Calculated properties

Fe7Ru in P-6m2, Mo substituting for Fe (site 3 of 3), 1 in 21
functional: DFT-PBEsol
remark: doubtful: the cells may be in different spin or electronic states, so their differences needn't come from the stated change
ΔE$_{sub}$: 0.00 eV

Al$_{4}$Ni (10$\bar{1}$1) surface in R$\bar{3}$m, t$_{film}$ = 7.3 Å
functional: DFT-PBE
vacuum work function: 4.26 eV

Ru$_{4}$GeSi$_{3}$ in R3, neutral Ge vacancy ($\mathrm{V_{Ge}}$), relative to the pure elements, supercell of 32 atoms
functional: r2SCAN+rVV10
remark: doubtful: it includes the strain energy of another functional's geometry
defect formation enthalpy ΔH$_{f}$: 2.49 eV

In$_{3}$P$_{2}$As in P3m1, neutral In vacancy ($\mathrm{V_{In}}$) (next to 4 P), relative to the pure elements, supercell of 24 atoms
functional: revPBE+D3
remark: doubtful: it includes the strain energy of another functional's geometry
defect formation enthalpy ΔH$_{f}$: 3.86 eV

TiZr$_{2}$N$_{3}$ (110) surface in I4/mmm, t$_{film}$ = 6.8 Å
functional: DFT-r2SCAN
vacuum work function: 2.30 eV

HfSn2S5Se in P3m1, Sb substituting for S (site 1 of 5), 5% Sb
functional: optB86b-vdW
remark: doubtful: the moment doesn't fit the electron count, so bands are partly filled on this k-mesh
net spin magnetic moment per cell: 0.556 Bohr magnetons
largest single-site spin moment (m$_{max}$): 0.111 Bohr magnetons

NiCoGeSi (010) surface in Pmn2$_{1}$, t$_{film}$ = 5.3 Å
functional: DFT-PBEsol
mean nearest-neighbour distance: 2.322 Å
z$_{max}$ − z$_{min}$ of the slab's atomic positions: 4.565 Å
shortest interatomic contact: 2.288 Å

InScCS in P3m1
functional: r2SCANh
calculated maximum gap around the Fermi energy: 1.740 eV
calculated energy separation between the highest filled and lowest empty states: 1.740 eV

FeMnSe$_{2}$ in P$\bar{4}$m2
functional: rev-vdW-DF2
ΔH$_{f}$: -0.29 eV/atom

MnPtMgO$_{4}$ in Imma
functional: PET-OMat-S (machine-learned potential)
bulk elastic modulus: 131 GPa

CdI2-type MgI2 in P-3m1, sheet, 1 layer
functional: HSE06+D3(BJ)
calculated minimum vertical band gap: 5.085 eV

zinc blende magnesium telluride (110) surface, t$_{film}$ = 6.9 Å
functional: DFT (LDA)
remark: doubtful: it includes the strain energy of another functional's geometry
surface energy σ: 0.44 J/m^2